{"compound": "amorphous SiO2 on an amorphous InGaZnO4 substrate", "system": "In atom (bonded to 5 O at 2.00 to 2.34 Å; 3.4 Å from the defect's centre; 0.6 Å into the amorphous SiO2 from the interface) at an O vacancy (charge +2; 1.3 Å into the amorphous InGaZnO4 from the interface) in a stack", "method": "PBEsol ΔSCF on HSE06 geometries", "remark": "atoms' shifts narrowly missed their lab check; one small model of the interface; includes a wider rearrangement of the stack; atoms move off their sites", "final-state component of the In 3d CLS vs. the same atom in the defect-free cell [eV]": -0.04}
{"compound": "amorphous Al2O3 on an amorphous InGaZnO4 substrate", "system": "In atom (bonded to 2 O at 2.15 to 2.18 Å and 1 Al at 2.68 Å; 1.3 Å from the defect's centre; 1.1 Å into the amorphous Al2O3 from the interface) at an O vacancy (charge 0; 2.0 Å into the amorphous Al2O3 from the interface) in a stack", "method": "PBEsol ΔSCF on HSE06 geometries", "remark": "atoms' shifts narrowly missed their lab check; one small model of the interface; includes a wider rearrangement of the stack", "final-state component of the In 3d CLS vs. the same atom in the defect-free cell [eV]": -0.24}